Simulation summary

r²SCAN run on FeNi2P [#62] finished: V_zz(Fe) = -5.39 ×10²¹ V/m², η_Q(Fe) = 0.28, V_zz(Ni) = -2.97 ×10²¹ V/m², η_Q(Ni) = 0.41, magnitude of e²qQ/h at the Ni site = 11.7 MHz, highest ν_NQR(Ni) = 5.99 MHz
r2SCAN+rVV10 run on Ba4PtSeBr2 [P2/m] finished: V_zz(Se) = 2.62 ×10²¹ V/m², η_Q(Se) = 0.03
r²SCAN run on CaGeSi [#166] finished: V_zz(Ca) = 0.01 ×10²¹ V/m², V_zz(Ge) = -7.70 ×10²¹ V/m², η_Q(Ge) = 0.00, magnitude of e²qQ/h at the Ge site = 36.5 MHz, highest ν_NQR(Ge) = 6.08 MHz, V_zz(Si) = -2.30 ×10²¹ V/m²
r2SCAN+rVV10 run on CsPbGaTe3 [Cmcm] finished: V_zz(Ga) = -6.52 ×10²¹ V/m², η_Q(Ga) = 0.42, magnitude of e²qQ/h at the Ga site = 27.0 MHz, highest ν_NQR(Ga) = 13.9 MHz
r2SCAN+U run on Ba2MgMo4O10(SeO3)4 [#1] finished: V_zz(Mg) = 3.53 ×10²¹ V/m², η_Q(Mg) = 0.35, magnitude of e²qQ/h at the Mg site = 17.0 MHz, highest ν_NQR(Mg) = 4.98 MHz
r²SCAN run on Ag4Zn4In [#139] finished: V_zz(In) = 3.39 ×10²¹ V/m², η_Q(In) = 0.00, magnitude of e²qQ/h at the In site = 63.2 MHz, highest ν_NQR(In) = 10.5 MHz
r²SCAN run on Sc5Mg2Rh2Pd [#127] finished: V_zz(Mg) = -0.51 ×10²¹ V/m², η_Q(Mg) = 0.02, magnitude of e²qQ/h at the Mg site = 2.48 MHz, highest ν_NQR(Mg) = 0.743 MHz, V_zz(Rh) = -7.31 ×10²¹ V/m², η_Q(Rh) = 0.70
r2SCAN+rVV10 run on Y8GeAs3Te3 [#166] finished: V_zz(Ge) = 1.04 ×10²¹ V/m², η_Q(Ge) = 0.00, magnitude of e²qQ/h at the Ge site = 4.92 MHz, highest ν_NQR(Ge) = 0.821 MHz, V_zz(As) = 1.75 ×10²¹ V/m², η_Q(As) = 0.38
r²SCAN run on Pb2NbO2(SeO3)2Cl [P21] finished: V_zz(Nb) = -5.92 ×10²¹ V/m², η_Q(Nb) = 0.56, magnitude of e²qQ/h at the Nb site = 45.8 MHz, highest ν_NQR(Nb) = 7.43 MHz, V_zz(Cl) = 2.66 ×10²¹ V/m², η_Q(Cl) = 0.96
r²SCAN run on La8Y2Mg [C2/m] finished: V_zz(Y) = -4.79 ×10²¹ V/m², η_Q(Y) = 0.43, V_zz(Mg) = -0.51 ×10²¹ V/m², η_Q(Mg) = 0.31, magnitude of e²qQ/h at the Mg site = 2.46 MHz, highest ν_NQR(Mg) = 0.725 MHz
r2SCAN+rVV10 run on CsRbSnS3 [#12] finished: V_zz(Cs) = 5.63 ×10²¹ V/m², η_Q(Cs) = 0.09, magnitude of e²qQ/h at the Cs site = 0.467 MHz, highest ν_NQR(Cs) = 0.100 MHz, V_zz(Rb) = -1.86 ×10²¹ V/m², η_Q(Rb) = 0.69
r²SCAN run on CaAl2O(BO3)2 [#167] finished: V_zz(Ca) = -2.20 ×10²¹ V/m², η_Q(Ca) = 0.00, magnitude of e²qQ/h at the Ca site = 2.18 MHz, highest ν_NQR(Ca) = 0.466 MHz, V_zz(Al) = -3.12 ×10²¹ V/m², η_Q(Al) = 0.00
r²SCAN run on SrCa2Ag2 [#139] finished: V_zz(Sr) = -0.44 ×10²¹ V/m², η_Q(Sr) = 0.00, magnitude of e²qQ/h at the Sr site = 3.25 MHz, highest ν_NQR(Sr) = 0.542 MHz, V_zz(Ca) = -0.36 ×10²¹ V/m², η_Q(Ca) = 0.00
r²SCAN run on NaSr3Mg8 [R3m] finished: V_zz(Na) = 0.07 ×10²¹ V/m², η_Q(Na) = 0.00, magnitude of e²qQ/h at the Na site = 0.170 MHz, highest ν_NQR(Na) = 0.085 MHz
r²SCAN run on Y5ScIn4 [#123] finished: V_zz(Sc) = 2.58 ×10²¹ V/m², η_Q(Sc) = 0.00, magnitude of e²qQ/h at the Sc site = 13.7 MHz, highest ν_NQR(Sc) = 2.94 MHz
r²SCAN run on ScCoAs [#62] finished: V_zz(Sc) = -1.52 ×10²¹ V/m², η_Q(Sc) = 0.42, magnitude of e²qQ/h at the Sc site = 8.06 MHz, highest ν_NQR(Sc) = 1.70 MHz, V_zz(Co) = 4.44 ×10²¹ V/m², η_Q(Co) = 0.66
r2SCAN+rVV10 run on Zr2Te2Se [#164] finished: V_zz(Se) = -2.45 ×10²¹ V/m², η_Q(Se) = 0.00
r²SCAN run on MnAu6Zn12 [#148] finished: V_zz(Mn) = 1.01 ×10²¹ V/m², η_Q(Mn) = 0.00, magnitude of e²qQ/h at the Mn site = 8.02 MHz, highest ν_NQR(Mn) = 2.41 MHz
r²SCAN run on LaY2AlC [#123] finished: V_zz(Al) = 0.66 ×10²¹ V/m², η_Q(Al) = 0.00, magnitude of e²qQ/h at the Al site = 2.35 MHz, highest ν_NQR(Al) = 0.704 MHz, V_zz(C) = -0.18 ×10²¹ V/m², η_Q(C) = 0.00
r²SCAN run on BaMgRhIn3 [Pmma] finished: V_zz(Ba) = -6.05 ×10²¹ V/m², η_Q(Ba) = 0.30, magnitude of e²qQ/h at the Ba site = 34.5 MHz, highest ν_NQR(Ba) = 17.5 MHz, V_zz(Mg) = -3.34 ×10²¹ V/m², η_Q(Mg) = 0.21
r²SCAN run on calcium thiocyanate [#15] finished: V_zz(Ca) = 2.87 ×10²¹ V/m², η_Q(Ca) = 0.86, magnitude of e²qQ/h at the Ca site = 2.84 MHz, highest ν_NQR(Ca) = 0.559 MHz, V_zz(C) = -3.72 ×10²¹ V/m², η_Q(C) = 0.22
r²SCAN run on YPd4Ga2 [P42/mnm] finished: V_zz(Ga) = 4.69 ×10²¹ V/m², η_Q(Ga) = 0.37, magnitude of e²qQ/h at the Ga site = 19.4 MHz, highest ν_NQR(Ga) = 9.91 MHz
r²SCAN run on Ca3YRhO6 [#167] finished: V_zz(Rh) = 3.55 ×10²¹ V/m², η_Q(Rh) = 0.00, V_zz(O) = 7.78 ×10²¹ V/m², η_Q(O) = 0.26, magnitude of e²qQ/h at the O site = 4.82 MHz, highest ν_NQR(O) = 1.43 MHz
r²SCAN run on ScZr2Sb [#63] finished: V_zz(Sc) = -3.27 ×10²¹ V/m², η_Q(Sc) = 0.03, magnitude of e²qQ/h at the Sc site = 17.4 MHz, highest ν_NQR(Sc) = 3.73 MHz, V_zz(Sb) = -2.20 ×10²¹ V/m², η_Q(Sb) = 0.17